DFT results

r2SCAN+rVV10+SOC predicts that 2H-VTe2 (P63/mmc) has a density of states within about 0.2 eV of the Fermi energy of 0.162 states/eV per atom, a largest single-site spin moment (m_max) of 1.231 μB and a largest absolute orbital contribution to an atom's magnetic moment of 0.011 μB.
r2SCAN+SOC gives Au1 Cu1 Pd2 V6 (Amm2) a density of states within about 0.2 eV of the Fermi energy of 0.801 states/eV per atom.